{"formula": "chromium-doped wurtzite AlN (4.17% of cation sites)", "case": "stress-free, one quasi-random Al46Cr2N48 cell", "xc": "hybrid DFT (HSE06)", "remark": "this method missed its lab check", "calculated band gap (counting any defect levels) [eV]": 2.40}